r²SCAN gives CaTmMn2C2 in P-4m2 (remark: 4f moments left out) a magnetization M of 0.00 Bohr magnetons per atom.
r²SCAN+U+rVV10 predicts that AuCrF7 in C2/c has a magnetization M of 0.00 Bohr magnetons per atom.
r²SCAN+rVV10 predicts that Cs12GaGe4NbS18 in Cm has a magnetization M of 0.00 Bohr magnetons per atom.
r²SCAN gives Cr2Cu5Ga3 in Pmm2 a magnetization M of 0.00 Bohr magnetons per atom.
SCAN gives Y2S3 in R-3c a magnetization M of 0.00 Bohr magnetons per atom.
r²SCAN predicts that Ge2C in C2/m has a magnetization M of 0.00 Bohr magnetons per atom.
r²SCAN+rVV10 predicts that 1T-ZrS2 in P-3m1 has a magnetization M of 0.00 Bohr magnetons per atom.
r²SCAN gives HfSnF6 in R-3 a magnetization M of 0.00 Bohr magnetons per atom.
r²SCAN+U predicts that RbAgFeF6 in Pnma has a magnetization M of 0.00 Bohr magnetons per atom.
r²SCAN+rVV10 gives Cs3RbCr3GeBr6Cl6 in R-3m a magnetization M of 0.60 Bohr magnetons per atom.
r²SCAN gives Os2HfGe in Fm-3m a magnetization M of 0.00 Bohr magnetons per atom.
r²SCAN+rVV10 gives CdMn4Se5 in Cmcm a magnetization M of 0.00 Bohr magnetons per atom.